DFT results

L21 UAu$_2$In by r²SCAN => bare conduction-electron plasma energy E$_p$ 4.07 eV, energy of the lowest plasmon mode 12.70 eV, −Re(ε)/Im(ε) at a wavelength of 633 nm 0.77, solar-weighted absorptance of an optically thick sample 36 %, VLT (10 nm film) 33 %, average imaginary part of the interband relative permittivity (800–2500 nm) 53
HfZrPd2 (space group Amm2) by r²SCAN => bare conduction-electron plasma energy E$_p$ 3.49 eV, lowest bare plasma energy over all polarisations 3.29 eV, energy of the lowest plasmon mode 12.78 eV, −Re(ε)/Im(ε) at a wavelength of 633 nm 0.17, solar-weighted absorptance of an optically thick sample 42 %, VLT (10 nm film) 28 %
Sr$_2$AgAu (space group Pmc2$_1$, orthorhombic) by r²SCAN => bare conduction-electron plasma energy E$_p$ 3.53 eV, lowest bare plasma energy over all polarisations 2.97 eV, energy of the lowest plasmon mode 7.83 eV, −Re(ε)/Im(ε) at a wavelength of 633 nm 0.70, solar-weighted absorptance of an optically thick sample 37 %, VLT (10 nm film) 47 %
La3Pt3Al8 (space group C2/m) by r²SCAN => bare conduction-electron plasma energy E$_p$ 2.78 eV, lowest bare plasma energy over all polarisations 2.27 eV, energy of the lowest plasmon mode 14.34 eV, −Re(ε)/Im(ε) at a wavelength of 633 nm 0.04, solar-weighted absorptance of an optically thick sample 41 %, VLT (10 nm film) 21 %
La$_3$RhIr$_2$Sn$_3$ (space group P$\bar{6}$2m, hexagonal) by r²SCAN => bare conduction-electron plasma energy E$_p$ 2.80 eV, lowest bare plasma energy over all polarisations 2.61 eV, energy of the lowest plasmon mode 13.56 eV, solar-weighted absorptance of an optically thick sample 48 %, VLT (10 nm film) 24 %, width of the hyperbolic region 0.00 eV
IrSnAs (space group P2$_1$/c, monoclinic) by r²SCAN => bare conduction-electron plasma energy E$_p$ 3.36 eV, lowest bare plasma energy over all polarisations 2.56 eV, energy of the lowest plasmon mode 18.27 eV, solar-weighted absorptance of an optically thick sample 50 %, VLT (10 nm film) 37 %, width of the hyperbolic region 0.00 eV
MgRh$_4$Zn$_2$Al (space group P4/mmm, tetragonal) by r²SCAN => bare conduction-electron plasma energy E$_p$ 6.48 eV, lowest bare plasma energy over all polarisations 6.43 eV, −Re(ε)/Im(ε) at a wavelength of 633 nm 0.12, solar-weighted absorptance of an optically thick sample 37 %, VLT (10 nm film) 31 %, average imaginary part of the interband relative permittivity (800–2500 nm) 17
HfTi$_3$C$_2$Sb$_2$ (space group P3m1, trigonal) by r²SCAN => bare conduction-electron plasma energy E$_p$ 4.70 eV, lowest bare plasma energy over all polarisations 3.55 eV, energy of the lowest plasmon mode 19.11 eV, −Re(ε)/Im(ε) at a wavelength of 633 nm 0.17, solar-weighted absorptance of an optically thick sample 43 %, VLT (10 nm film) 30 %
YSc$_2$Cu$_4$Si$_4$ (space group Immm, orthorhombic) by r²SCAN => bare conduction-electron plasma energy E$_p$ 3.11 eV, lowest bare plasma energy over all polarisations 2.43 eV, energy of the lowest plasmon mode 16.25 eV, solar-weighted absorptance of an optically thick sample 50 %, VLT (10 nm film) 21 %, width of the hyperbolic region 0.00 eV
HfAuZn2 (space group F-43m) by r²SCAN => bare conduction-electron plasma energy E$_p$ 5.57 eV, energy of the lowest plasmon mode 13.71 eV, interband transition threshold 0.67 eV, −Re(ε)/Im(ε) at a wavelength of 633 nm 0.21, solar-weighted absorptance of an optically thick sample 45 %, VLT (10 nm film) 30 %
CrRhPt (space group I4mm, tetragonal) by r²SCAN => bare conduction-electron plasma energy E$_p$ 4.80 eV, −Re(ε)/Im(ε) at a wavelength of 633 nm 0.30, solar-weighted absorptance of an optically thick sample 30 %, VLT (10 nm film) 12 %, average imaginary part of the interband relative permittivity (800–2500 nm) 74
MgPd$_6$Pt (space group P4/mmm, tetragonal) by r²SCAN => bare conduction-electron plasma energy E$_p$ 4.87 eV, lowest bare plasma energy over all polarisations 4.74 eV, −Re(ε)/Im(ε) at a wavelength of 633 nm 0.73, solar-weighted absorptance of an optically thick sample 29 %, VLT (10 nm film) 25 %, width of the hyperbolic region 0.00 eV
CaPd$_7$Te$_2$ (space group I4/mmm, tetragonal) by r²SCAN => bare conduction-electron plasma energy E$_p$ 4.19 eV, energy of the lowest plasmon mode 11.47 eV, solar-weighted absorptance of an optically thick sample 44 %, VLT (10 nm film) 27 %, width of the hyperbolic region 0.00 eV, average imaginary part of the interband relative permittivity (800–2500 nm) 25
MgHfPdPt (space group F$\bar{4}$3m, cubic) by r²SCAN => bare conduction-electron plasma energy E$_p$ 5.89 eV, energy of the lowest plasmon mode 12.09 eV, −Re(ε)/Im(ε) at a wavelength of 633 nm 1.0, solar-weighted absorptance of an optically thick sample 34 %, VLT (10 nm film) 55 %, average imaginary part of the interband relative permittivity (800–2500 nm) 42
Ca$_2$Sc$_2$Bi$_2$P (space group I4/mmm, tetragonal) by r2SCAN+rVV10 => bare conduction-electron plasma energy E$_p$ 2.29 eV, lowest bare plasma energy over all polarisations 0.90 eV, energy of the lowest plasmon mode 13.52 eV, solar-weighted absorptance of an optically thick sample 61 %, VLT (10 nm film) 37 %, width of the hyperbolic region 0.20 eV
Ta2V3Si (space group P63/mmc) by r²SCAN => bare conduction-electron plasma energy E$_p$ 3.46 eV, lowest bare plasma energy over all polarisations 3.13 eV, energy of the lowest plasmon mode 8.63 eV, −Re(ε)/Im(ε) at a wavelength of 633 nm 0.08, solar-weighted absorptance of an optically thick sample 39 %, VLT (10 nm film) 18 %